Simulation summary

formula  case  functional  remark  log10 of the equilibrium fractional coverage by the intact molecule, ignoring reactions (250 °C)
bare (111) face of copper  tetrakis(ethylmethylamido)hafnium adsorbed on a full inhibitor layer of 3-hexyne (bound by hexyne → C6H9* + ½ H2; 2.7 per nm²), 1.48 nm² supercell, gas pressure 10 Pa  transition-state theory on optB88-vdW//r2SCAN+rVV10  not checked against measurements; with estimated vibrations  -7.5
methylated a-SiO₂ representing SiOCH, with surface densities of 2.8 nm⁻² for Si-CH₃ and 1.4 nm⁻² for OH  H2 adsorbed on a full inhibitor layer of acetic acid (bound by AcOH + OH* → C2H3O2* + H2O; 0.7 per nm²), 1.45 nm² supercell, gas pressure 10 Pa  transition-state theory on r2SCAN+rVV10  this method missed its lab check on layers' densities and losses; one patch of a glass that a learned potential made; the slab may have a lower form  -7.4
amorphous Al2O3 with 7.2 OH per nm²  (benzene)(1,3-cyclohexadiene)ruthenium adsorbed, 1.11 nm² cell, gas at 10 Pa  transition-state theory on r2SCAN+rVV10  not checked against measurements; includes a surface proton's move; one patch of a glass that a learned potential made; the slab has a lower form  -5.1
bare (110) face of tungsten  tetrakis(dimethylamido)hafnium adsorbed on a full inhibitor layer of 2,2,6,6-tetramethyl-3,5-heptanedione (enol) (bound by Hthd → C11H19O2* + ½ H2; 1.3 per nm²), less one molecule per cell,, 1.48 nm² supercell, gas pressure 10 Pa  transition-state theory on optB88-vdW//r2SCAN+rVV10  not checked against measurements; with estimated vibrations  0.0